Computed values

Compound & Symmetry & Functional & Result \\
\hline
Sr3GaSn2 & Pnma & r2SCAN meta-GGA & Ga 4s orbital occupancy per atom 1.3; Ga 4s-band center vs. E_F (occupied states) -6.35 eV; Ga 4p orbital occupancy per atom 2.6; Ga 4p-band center vs. E_F (occupied states) -2.38 eV; Sn 5s orbital occupancy per atom 1.6; Sn 5s-band center vs. E_F (occupied states) -6.95 eV \\
MnGaAm₂O₆ & P2₁/c & r2SCAN+U & Mn 3d orbital occupancy per atom 4.9; manganese 3d band centre (filled states only, valence band top at zero) -4.65 eV; Ga 4s orbital occupancy per atom 0.5; gallium 4s band centre (filled states only, valence band top at zero) -7.72 eV; Ga 4p orbital occupancy per atom 0.7; gallium 4p band centre (filled states only, valence band top at zero) -5.79 eV \\
Gd₂Au₂Sn & P4/mbm & r2SCAN meta-GGA & Gd 5d orbital occupancy per atom 2.2; Gd 5d-band center vs. E_F (occupied states) -2.85 eV; Gd 4f orbital occupancy per atom 7.1; Gd 4f-band center vs. E_F (occupied states) -5.77 eV; Au 5d orbital occupancy per atom 9.5; Au 5d-band center vs. E_F (occupied states) -5.30 eV \\
MnNi₁₄As & P4/mmm & r2SCAN meta-GGA & As 4p orbital occupancy per atom 3.8; As 4p-band center vs. E_F (occupied states) -5.82 eV \\
LaScAgAl & F4̄3m & r2SCAN meta-GGA & La 5d orbital occupancy per atom 2.6; La 5d-band center vs. E_F (occupied states) -2.04 eV; La 4f orbital occupancy per atom 0.2; La 4f-band center vs. E_F (occupied states) -1.42 eV; Sc 3d orbital occupancy per atom 1.5; Sc 3d-band center vs. E_F (occupied states) -1.44 eV \\
KCuNpCl6 & P-31c & r2SCAN+U+rVV10 & K 3p orbital occupancy per atom 6.0; potassium 3p band centre (filled states only, valence band top at zero) -12.72 eV; Cu 3d orbital occupancy per atom 9.9; copper 3d band centre (filled states only, valence band top at zero) -0.98 eV; Np 6d orbital occupancy per atom 2.1; Np 5f orbital occupancy per atom 3.8 \\
Gd(OH)S & P2₁/m & r2SCAN meta-GGA & Gd 5d orbital occupancy per atom 1.5; gadolinium 5d band centre (filled states only, valence band top at zero) -3.30 eV; Gd 4f orbital occupancy per atom 7.1; gadolinium 4f band centre (filled states only, valence band top at zero) -3.73 eV; O 2p orbital occupancy per atom 4.9; oxygen 2p band centre (filled states only, valence band top at zero) -4.26 eV \\
Fe2TiGe & P4/mmm & r2SCAN meta-GGA & Fe 3d orbital occupancy per atom 6.7; Fe 3d-band center vs. E_F (occupied states) -2.53 eV; Ti 3d orbital occupancy per atom 3.0; Ti 3d-band center vs. E_F (occupied states) -2.03 eV; Ge 4s orbital occupancy per atom 1.5; Ge 4s-band center vs. E_F (occupied states) -9.33 eV \\